DFT results

When trigonal RuNiKBr6 in P312, no. 149 is calculated with r2SCAN+U+rVV10, the hole mass (in the ab plane) is 8.0 m_e and the hole mass (along c) is 13 m_e.
We ran r2SCAN+rVV10 on monoclinic SnSb4Se7 in P21/m, no. 11 and found that its electron density of states mass is 0.40 m_e, its effective density of conduction states at 300 K is 6.3e+18 per cm³, its distance to the next conduction band is 0.18 eV, its hole mass is 0.41 m_e, its hole density of states mass is 0.41 m_e and its effective density of valence states at 300 K is 6.5e+18 per cm³.
When tetragonal Ti2Sr2As2OF2 in I4/mmm, no. 139 is calculated with DFT (r2SCAN), the net magnetic moment is 0.00 μB per atom.
We ran r2SCAN+rVV10 on Cs3Li2PuCl9 in P-3m1 and found that its volume is 28.4 Å³ per atom.
We ran DFT (r2SCAN) on monoclinic CuLa2Si in P21/m, no. 11 and found that its formation energy is -0.50 eV per atom.
When orthorhombic PdTi3O in Cmcm, no. 63 is calculated with DFT (r2SCAN), the plasma frequency is 2.88 eV, the rms Fermi velocity is 2.48 ×10⁵ m/s, the resistivity times mean free path is 15.6 ×10⁻¹⁶ Ω m², the lowest plasma frequency is 2.18 eV, the highest plasma frequency is 3.42 eV and the resistivity times mean free path along best axis is 11.8 ×10⁻¹⁶ Ω m².
We ran r2SCAN+rVV10 on trigonal LuNaTe2 in P-3m1, no. 164 and found that its mean electron effective mass is 0.60 electron masses.
When monoclinic MnCu2Rb2Te4 in C2/m, no. 12 is calculated with r2SCAN+rVV10, the mean Bader basin volume (Rb) is 28.7 Å³, the mean Bader basin volume (Cu) is 15.5 Å³, the mean Bader basin volume (Mn) is 12.8 Å³ and the mean Bader basin volume (Te) is 41.4 Å³.
When orthorhombic Ga2BaSe4 in Cccm, no. 66 is calculated with r2SCAN+rVV10, the mean electron effective mass is 0.38 electron masses.
We ran r2SCAN+rVV10 shifted to the HSE06 gap on monoclinic Hf2MnNa2Se6 in C2/m, no. 12 and found that its refractive index at long wavelengths is 2.64, its electronic permittivity is 6.98, its refractive index at 589 nm is 3.07, its birefringence at long wavelengths is 0.338, its birefringence at 589 nm is 0.721 and its onset of direct absorption at 1 per μm is 2.13 eV.
We ran DFT (r2SCAN) on monoclinic InAuSr3 in C2/m, no. 12 and found that its permittivity at 633 nm (ε1) is -7.2 and its permittivity at 633 nm (ε2) is 11.
When orthorhombic ScMg2PN4 in Pmn21, no. 31 is calculated with DFT (r2SCAN), the quadrupole coupling size (Sc) is 21.4 MHz, the highest NQR line (Sc) is 4.17 MHz, the field gradient Vzz (P) is 0.54 ×10²¹ V/m² and the field gradient's asymmetry (P) is 0.72.
When rhombohedral C12H30IN6NaO6 in R-3, no. 148 is calculated with r2SCAN+rVV10, the shear modulus is 7.4 GPa, the Young's modulus is 19.3 GPa, the Poisson ratio is 0.30, the density is 1.74 g/cm³, the hydrostatic bulk modulus is 16.1 GPa and the universal anisotropy index is 2.9.
We ran r2SCAN+rVV10 on rhombohedral TbHI2 in R3m, no. 160 and found that its hole mass (in the ab plane) is 1.3 m_e and its hole mass (along c) is 0.79 m_e.
When SrRhCu2 in R3m is calculated with DFT (r2SCAN), the unscreened plasma energy of free electrons is 4.53 eV, the least unscreened plasma energy over polarisations is 2.98 eV, the lowest plasmon is 6.75 eV, the sunlight absorbed by an opaque piece is 47 %, the daylight through a 10 nm film is 31 % and the width of hyperbolic range is 0.00 eV.
When monoclinic Rh3HfSi2 in C2/m, no. 12 is calculated with DFT (r2SCAN), the states at the Fermi level is 0.47 per eV per atom.
When tetragonal Pt2RhCo5 in I4mm, no. 107 is calculated with DFT (r2SCAN), the resistivity times mean free path along worst axis is 12.9 ×10⁻¹⁶ Ω m² and the spin polarisation of current is 66 %.
We ran r2SCAN+rVV10 on monoclinic SnTiNa2Cl8 in P2/m, no. 10 and found that its energy above hull is 53 meV/atom, its cohesive energy is 3.53 eV/atom, its density is 2.71 g/cm³ and its formation energy with spin-orbit coupling is -1.763 eV/atom.
When monoclinic PtY4PTe2 in P2/m, no. 10 is calculated with r2SCAN+rVV10, the field gradient Vzz (P) is 0.48 ×10²¹ V/m² and the field gradient's asymmetry (P) is 0.60.
We ran DFT (r2SCAN) on Ba4Bi3O10 in I4/mmm and found that its absorption of a small sphere in water (400 to 700 nm) is 3.3 μm²/μm³ and its absorption of a small sphere in water (700 to 1350 nm) is 24 μm²/μm³.
We ran r2SCAN+rVV10 on monoclinic Tl2Na2P2Se6 in C2/m, no. 12 and found that its field gradient Vzz (P) is -0.147 ×10²¹ V/m² and its field gradient's asymmetry (P) is 0.56.
When cubic Fe4VHf in F-43m, no. 216 is calculated with DFT (r2SCAN), the field gradient Vzz (Hf) is 0.00 ×10²¹ V/m², the field gradient Vzz (V) is 0.00 ×10²¹ V/m², the field gradient Vzz (Fe) is -6.34 ×10²¹ V/m² and the field gradient's asymmetry (Fe) is 0.00.
We ran DFT (r2SCAN) on LaSc3Ni8 in P3m1 and found that its colour CIELAB (L*) is 82, its colour CIELAB (a*) is -2, its colour CIELAB (b*) is 2 and its colour CIELAB (C*) is 3.
When trigonal CaHgS2O8 in P-3m1, no. 164 is calculated with DFT (r2SCAN), the nearest neighbours (S–O) is 1.46 Å, the nearest neighbours (Hg–O) is 2.34 Å and the nearest neighbours (Ca–O) is 2.47 Å.